Computed values

At the r²SCAN level, a Zn atom (neighbours O at 1.86, 1.87, 1.94 and 2.34 Å; nearest metal In at 3.03 Å) in a-InGaZnO4 (cooling rate 270 K/ps) (defect-free, melt-quenched sample 8) (remark: not checked against measurements; a learned potential made the glass) shows a Zn 1s XPS binding energy shift (initial-state approximation) referenced to the mean of all Zn sites in the defect-free film of -0.05 eV.

According to LDA on r2SCAN+rVV10 geometries, a free-standing (001) film of 6 cation layers cut from polar orthorhombic (Pca21) HfO2 (polar axis c, 1×2 cell, with 2 × (OH⁻ added on the positive face and H⁺ added on the negative face), doped with 1 Ba for Hf and 1 O vacancy per 52 Å² cell, dopants in the outermost cation layer at the polarization's positive face) (remark: the same calculation in r2SCAN+rVV10 missed its lab check; the doped film is only metastable with the dopants in the middle; includes a lasting rearrangement of the host with the dopants in the middle) has a segregation energy from the film's middle (negative if favorable) of -2.218 eV per Ba.

According to ωB97M-V/SMD//B3LYP-D4, aqueous hydrolysis of the silicon–nitrogen bond by H2O in silicon nitride modeled as the Si(NH2)F2-N(SiH3)2 cluster (associative route in pure H₂O, 3 explicit waters in addition to the reactants) (remark: this method missed its lab check) has a ΔG(separated reactants → adduct IM3) at 25 °C of -9.0 kJ/mol, a ΔG(isolated reactants → TS4 with 3 H transfers) at 25 °C of 29.4 kJ/mol, a ΔG(separated reactants → adduct Int4) at 25 °C of -25.7 kJ/mol, a relative free energy ΔG of the Si–N bond-breaking transition state TS5 at 25 °C (separated reactants taken as zero) of -19.5 kJ/mol and a Gibbs free energy of the product complex relative to the separated reactants at 25 °C of -57.8 kJ/mol.

According to DD-PBE0 on r2SCAN geometries, an Cu atom dissolved interstitially in amorphous Ta3N5 (E_F at midgap) (remark: not checked against measurements; a learned potential made the glass) has a most stable charge state of 1 e.

At the PBEsol + non-self-consistent spin-orbit coupling on rescaled r2SCAN geometries level, a free-standing 1.75 nm thick (0001) film of MoP (space group P-6m2) (11 atomic layers, both faces Mo-terminated, with 5.5 H atoms/nm² adsorbed in an ordered layer on the top face, 300 K, current along [11-20]) (remark: not checked against measurements) shows a ballistic conductance per unit width of 12.4 G₀/nm, a specific ballistic conductance G_b/A of 0.555 ×10¹⁵ S/m², a ballistic conductance per area normalized to the bulk value of 0.884, a conductivity relative to bulk at the same constant relaxation time of 0.497 and a fraction of the adsorbate-free film's ballistic conductance along the same lattice direction of 0.904.

According to HISS, interstitial H in a non-crystalline In-Ga-Zn mixed oxide (In:Ga:Zn = 4:2:3 by moles of metal) (mean over samples) (remark: a learned potential made the glass; not checked against measurements; some of its traps are shallow in r2SCAN, and may ionise in a larger cell) has an E_CBM − ε(+1/-1), each charge state in its own ground-state site of -0.48 eV.

According to r2SCAN + SOC, Lu3Cu4Si4 (space group Immm) (r2SCAN structure, axes a < b < c) has a specific Sharvin conductance, (001) plane of 0.193 ×10¹⁵ S/m², a specific Sharvin conductance, (100) plane of 0.325 ×10¹⁵ S/m², a specific Sharvin conductance, (010) plane of 0.243 ×10¹⁵ S/m², a specific Sharvin conductance, (110) plane of 0.323 ×10¹⁵ S/m², a specific Sharvin conductance, (101) plane of 0.317 ×10¹⁵ S/m² and a specific Sharvin conductance, (011) plane of 0.245 ×10¹⁵ S/m².

According to scalar-relativistic r2SCAN, the Mg–Mo pair (neutral atoms, isolated) (unrestricted formalism, lowest electronic state obtained) has a S² expectation value at an internuclear distance of 1.1 Å of 2.04, a S² expectation value at an internuclear distance of 1.2 Å of 2.13, a S² expectation value at an internuclear distance of 1.3 Å of 2.17, a S² expectation value at an internuclear distance of 1.4 Å of 2.23, a S² expectation value at an internuclear distance of 1.5 Å of 2.29 and a S² expectation value at an internuclear distance of 1.6 Å of 6.19.